Computed values

orthorhombic MgZnAl₄O₈ in Pmma, #51 was studied in r2SCAN meta-GGA, where its formation energy equals -3.08 eV/atom. monoclinic CuAsF₆ (copper(I) hexafluoroarsenate) in C2/m, #12 was studied in r2SCAN meta-GGA, where its formation energy equals -2.01 eV/atom. LiCaLaWO6 in Pc was studied in PBE0, where its formation energy equals -2.83 eV/atom. Within r2SCAN meta-GGA, tetragonal Pt₂ZnAl₂Si in I4̄2d, #122 is found to have a formation energy of -0.75 eV/atom. trigonal BaCa₇Mn₁₅BeP₁₆ in P3m1, #156 was studied in r2SCAN meta-GGA, where its formation energy equals -0.95 eV/atom. tetragonal Ag₂WSe₄ in I4̄2m, #121 was studied in r2SCANh, where its formation energy equals -0.30 eV/atom. Within DFT (PBEsol), rhombohedral PdPt₃Sc₄O₁₄ in R3̄m, #166 is found to have a formation energy of -2.01 eV/atom. Within DFT (PBEsol), hexagonal Hf₇Al₃B₂₀ in P6/mmm, #191 is found to have a formation energy of -0.72 eV/atom. Within r2SCAN meta-GGA, hexagonal MoP (molybdenum phosphide) in P6̄m2, #187 is found to have a formation energy of -0.71 eV/atom. Within HSE06 hybrid DFT, orthorhombic Ca₂HfO₄ in Pbam, #55 is found to have a formation energy of -3.33 eV/atom. monoclinic HfTi₅N₄ in C2/m, #12 was studied in r2SCAN meta-GGA, where its formation energy equals -1.60 eV/atom. Within DFT (PBEsol), cubic MoN (molybdenum mononitride) in Pm3̄m, #221 is found to have a formation energy of -0.51 eV/atom. Experimentally, MoN (phase not stated) has a formation enthalpy of -17 kcal/mol. Within r2SCANh, monoclinic Y₇Sc₄AlN₁₂ in Cm, #8 is found to have a formation energy of -1.88 eV/atom. Within r2SCAN meta-GGA, rhombohedral SrNbF₆ in R3̄m, #166 is found to have a formation energy of -3.62 eV/atom. monoclinic MgV₃O₈ in P2₁/c, #14 was studied in r2SCAN+U, where its formation energy equals -2.52 eV/atom. Ga10As13I3 in Pm-3 was studied in r2SCAN meta-GGA, where its formation energy equals -0.23 eV/atom. Within r2SCAN meta-GGA, trigonal Ba₃Al₄Sb₂Si₄O₂₂ in P3̄, #147 is found to have a formation energy of -2.97 eV/atom. Within r2SCAN meta-GGA, CsLa2RuTe2 in P-3m1 is found to have a formation energy of -0.93 eV/atom. rhombohedral Zn₉Ge₈Ta₂O₃₀ in R3, #146 was studied in r2SCAN meta-GGA, where its formation energy equals -1.92 eV/atom. Within r2SCAN+rVV10, orthorhombic PdF₄ (palladium tetrafluoride) in Fdd2, #43 is found to have a formation energy of -1.39 eV/atom. Within r2SCAN+rVV10, trigonal Cs₂Cu₃O₂Br in P3̄m1, #164 is found to have a formation energy of -1.10 eV/atom. orthorhombic TlAgCd₂Se₂S₂ in Fmm2, #42 was studied in r2SCAN meta-GGA, where its formation energy equals -0.50 eV/atom. Within r2SCAN meta-GGA, orthorhombic PbO₂ (lead dioxide) in Pnma, #62 is found to have a formation energy of -0.90 eV/atom. In the lab, PbO2 (tetragonal, P42/mnm) shows a formation enthalpy of -277.4 kJ/mol, or -0.9584 eV/atom (298 K). monoclinic La₂HfN₃ in C2/m, #12 was studied in r2SCAN meta-GGA, where its formation energy equals -1.65 eV/atom. Within r2SCAN meta-GGA, Ti4MoB2HTe in I4/mcm is found to have a formation energy of -0.71 eV/atom. Within r2SCAN+rVV10, hexagonal CsTi₂₈B₃₂O₈N₈ in P6̄m2, #187 is found to have a formation energy of -1.65 eV/atom. trigonal Ba₂Sr₆YbS₉ in P3̄1m, #162 was studied in r2SCANh, where its formation energy equals -2.46 eV/atom. Within r2SCAN meta-GGA, hexagonal Al₂TiN₂ in P6̄m2, #187 is found to have a formation energy of -1.16 eV/atom. tetragonal Cu₃PSe₄ (copper selenophosphate) in I4̄2m, #121 was studied in HSE06+D3, where its formation energy equals -0.22 eV/atom. fcc hafnium was studied in r2SCAN meta-GGA, where its formation energy equals 0.09 eV/atom. Within HSE06 hybrid DFT, monoclinic TiGe₂O₆ in C2/c, #15 is found to have a formation energy of -2.17 eV/atom. cubic FeNi₆Si in Fm3̄m, #225 was studied in r2SCAN meta-GGA, where its formation energy equals -0.25 eV/atom.